Calculations on Y3Au2Ag (space group P4/mmm) with WC yield a N(E) within ~0.2 eV of E_F of 0.593 states/eV per atom.
With r²SCAN, we obtain for ScAg2Zn (space group Fm-3m) a N(E) within ~0.2 eV of E_F of 0.578 states/eV per atom, a mean Fermi velocity ⟨v_F⟩ of 5.506 10⁵ m/s, a direction-averaged Drude plasma frequency of 5.405 eV and a direction-averaged resistivity scaling figure of merit (ρ_0λ) of 10.47 10⁻¹⁶ Ω m².
With MS1, we obtain for tetragonal ZrNi2Si2 (zirconium nickel silicide) (space group I4/mmm) (ε = +1.5% along [001], all other strain components zero) a N(E) within ~0.2 eV of E_F of 0.567 states/eV per atom, a strain-induced change in total energy of 2.729 meV atom⁻¹ and a longitudinal stress in uniaxial tension (+) or compression (−) of 4.070 GPa.
Calculations on cubic VFeCoGe (vanadium iron cobalt germanide) (space group F-43m) with DFT-LDA yield a N(E) within ~0.2 eV of E_F of 0.643 states/eV per atom, a mean Fermi velocity ⟨v_F⟩ of 1.762 10⁵ m/s, a spin polarization ratio near the Fermi energy of 73.43 % and a largest local magnetic moment (spin contribution) of 0.976 Bohr magnetons.
With r²SCAN, we obtain for Co5Pt (space group Cmmm) a N(E) within ~0.2 eV of E_F of 0.702 states/eV per atom, a spin polarization ratio near the Fermi energy of -65.64 % and a largest local magnetic moment (spin contribution) of 2.060 Bohr magnetons.
With r²SCAN, we obtain for orthorhombic intermetallic W2Co (space group Fmmm) a N(E) within ~0.2 eV of E_F of 0.541 states/eV per atom, a mean Fermi velocity ⟨v_F⟩ of 4.693 10⁵ m/s, an isotropic shear modulus μ (Hill approximation) of 102.9 GPa, an E_VRH of 277.4 GPa, a ν (Hill average) of 0.348 and a longitudinal sound speed in the polycrystalline material of 5.110 km/s.
Calculations on tetragonal intermetallic ScPd4CuGa2 (space group P4/mmm) with GGA-PBEsol yield a N(E) within ~0.2 eV of E_F of 0.485 states/eV per atom.
With HSE, we obtain for trigonal intermetallic Ni2Ga2Al (space group P-3m1) (biaxial ε_∥ = -1%, (0001) plane) a N(E) within ~0.2 eV of E_F of 0.207 states/eV per atom, a strain-induced change in total energy of 2.676 meV atom⁻¹ and a mean in-plane stress σ_∥ (positive = tensile) of -3.251 GPa.
With HSEsol+SOC, we obtain for Ti3Pt2NiGa3 (space group P-62m) a N(E) within ~0.2 eV of E_F of 0.397 states/eV per atom.
With vdW-DF-cx, we obtain for orthorhombic intermetallic IrAl3 (space group Cmcm) a N(E) within ~0.2 eV of E_F of 0.222 states/eV per atom.
Calculations on orthorhombic intermetallic PtAuIn (space group Imma) with r²SCAN yield a N(E) within ~0.2 eV of E_F of 0.178 states/eV per atom, an isotropic shear modulus μ (Hill approximation) of 48.49 GPa, an E_VRH of 128.6 GPa, a ν (Hill average) of 0.326, a longitudinal sound speed in the polycrystalline material of 3.750 km/s and a polycrystalline transverse sound velocity of 1.905 km/s.
With DFT-LDA, we obtain for tetragonal InTiAl2Sb4 (indium titanium aluminum antimonide) (space group I-4) (remark: doubtful) a N(E) within ~0.2 eV of E_F of 0.474 states/eV per atom.
Calculations on tetragonal intermetallic MgPtPd2 (space group P4/mmm) (biaxial ε_∥ = -2%, (001) plane) with vdW-DF-cx yield a N(E) within ~0.2 eV of E_F of 0.981 states/eV per atom, a mean Fermi velocity ⟨v_F⟩ of 3.798 10⁵ m/s and a mean in-plane stress σ_∥ (positive = tensile) of -3.115 GPa.
Calculations on Ta5Rh (space group P4/mmm) (+2% biaxial strain in the (001) plane) with r2SCAN+SOC yield a N(E) within ~0.2 eV of E_F of 0.808 states/eV per atom, a strain-induced change in total energy of 12.11 meV atom⁻¹ and a mean in-plane stress σ_∥ (positive = tensile) of 5.444 GPa.
With HSE, we obtain for orthorhombic intermetallic PdAuAgIn (space group Pmmm) a N(E) within ~0.2 eV of E_F of 0.310 states/eV per atom and a mean Fermi velocity ⟨v_F⟩ of 9.753 10⁵ m/s.
Calculations on trigonal PtSeTe (space group P3m1) with PBEsol+SOC yield a N(E) within ~0.2 eV of E_F of 0.357 states/eV per atom.
Calculations on cubic MgY3N (magnesium yttrium nitride) (space group Pm-3m) (biaxial ε_∥ = +3%, (001) plane) with GGA-PBEsol (remark: doubtful: the average over energy may be far from the value at the Fermi level itself, and can even change the other way) yield a N(E) within ~0.2 eV of E_F of 0.964 states/eV per atom.
With GGA-PBEsol, we obtain for A15 Cr3Pt a N(E) within ~0.2 eV of E_F of 1.473 states/eV per atom.
With GGA-PBEsol, we obtain for hexagonal Zn2NI (space group P63/mmc) (at p = 0.5 GPa) a N(E) within ~0.2 eV of E_F of 0.150 states/eV per atom.
With r2SCAN+SOC, we obtain for Ru3Zn (space group P-6m2) (+1% biaxial strain in the (10-10) plane) a N(E) within ~0.2 eV of E_F of 0.565 states/eV per atom and a mean Fermi velocity ⟨v_F⟩ of 5.126 10⁵ m/s.
Calculations on trigonal ZrMoSe3Te (space group P3m1) with r2SCAN+rVV10 yield a N(E) within ~0.2 eV of E_F of 0.331 states/eV per atom.
With GGA-PBEsol, we obtain for tetragonal intermetallic ZrCdGa2 (space group P4/mmm) a N(E) within ~0.2 eV of E_F of 0.300 states/eV per atom, a mean Fermi velocity ⟨v_F⟩ of 7.644 10⁵ m/s, an isotropic shear modulus μ (Hill approximation) of 56.08 GPa, an E_VRH of 142.8 GPa, an elastic tensor component C11 of 169.1 GPa and an elastic tensor component C12 of 75.99 GPa.
With DFT-LDA, we obtain for IrAgCu2 (space group P4/mmm) (at 5 GPa) a N(E) within ~0.2 eV of E_F of 0.860 states/eV per atom and a mean Fermi velocity ⟨v_F⟩ of 3.627 10⁵ m/s.
Calculations on hexagonal intermetallic BaZnGa (space group P63/mmc) with vdW-DF3-opt1 yield a N(E) within ~0.2 eV of E_F of 0.868 states/eV per atom.